Within mTASK, lithium niobite (LiNbO2) (-3% uniaxial strain along [1-100]) is found to have an electron effective mass m* of 1.24 m₀. CuNCO (P2_1/m, no. 11) (-0.75% biaxial strain in the (001) plane) was studied in DFT-LDA (remark: doubtful), where its electron effective mass m* equals 1.35 m₀. C4H5N3O5 (P-1, no. 2) was studied in rVV10 (remark: doubtful), where its electron effective mass m* equals 5.38 m₀. AgBC4N4 (P-43m, no. 215) (+0.8% uniaxial strain along [001]) was studied in HSE06 hybrid DFT, where its electron effective mass m* equals 2.37 m₀. K3Nb2S11 (C2/c, no. 15) was studied in DFT-LDA (remark: doubtful: the differences between the cells may be largely numerical noise or rounding), where its electron effective mass m* equals 4.39 m₀. Within r²SCAN+rVV10+SOC, C2H4O2SSe (Pc, no. 7) (at 6 GPa) is found to have an electron effective mass m* of 0.78 m₀. Within PBEsol+D3(BJ), C18H16N2O4 (P-1, no. 2) (at 1.5 GPa) (remark: doubtful) is found to have an electron effective mass m* of 2.81 m₀. In3GaTeSe2S (P1, no. 1) was studied in r²SCAN+D3(BJ), where its electron effective mass m* equals 0.18 m₀.